First-principles data

* CsGe2SiAsP2 (C2/m): r2SCAN+rVV10 shear modulus G 17 GPa, modulus of elasticity in tension 41 GPa
* ZnWN2 (P63mc, no. 186): r2SCAN shear modulus G 120 GPa, modulus of elasticity in tension 314 GPa
* Nb2AuB3 (Cmcm, no. 63): r2SCAN shear modulus G 128 GPa, modulus of elasticity in tension 326 GPa
* CsPd4Ga3 (P4/mmm): r2SCAN+rVV10 shear modulus G 24 GPa, modulus of elasticity in tension 61 GPa
* La16Au24Al7I (Cm, no. 8): r2SCAN shear modulus G 24 GPa, modulus of elasticity in tension 66 GPa
* KTi2Mo7S18 (P-6m2): r2SCAN shear modulus G 16 GPa, modulus of elasticity in tension 39 GPa
* Mo6N7 (Fm-3m): r2SCAN shear modulus G 209 GPa, modulus of elasticity in tension 522 GPa
* Mg3VS4 (R-3m, no. 166): r2SCAN+rVV10 shear modulus G 59 GPa, modulus of elasticity in tension 145 GPa
* Ni3Ga2Ge (P-6m2, no. 187): r2SCAN shear modulus G 76 GPa, modulus of elasticity in tension 196 GPa
* Mg2MoO4 (Fd-3m, no. 227): r2SCAN+U shear modulus G 61 GPa, modulus of elasticity in tension 163 GPa
* Rh3Bi4 (C2/m, no. 12): r2SCAN+rVV10 shear modulus G 32 GPa, modulus of elasticity in tension 86 GPa
* LiZnSnSbO6 (Pnn2, no. 34): r2SCAN+rVV10 shear modulus G 72 GPa, modulus of elasticity in tension 186 GPa
* Li3Ga7Ge6N16 (P63): r2SCAN shear modulus G 103 GPa, modulus of elasticity in tension 256 GPa
* Tl2Mg12Cd4InAlSe18 (P1, no. 1): r2SCAN shear modulus G 17 GPa, modulus of elasticity in tension 46 GPa
* Ta4Co3Au2 (I4/mmm): r2SCAN shear modulus G 69 GPa, modulus of elasticity in tension 186 GPa
* KNb12C6O6 (P-31m, no. 162): r2SCAN shear modulus G 59 GPa, modulus of elasticity in tension 148 GPa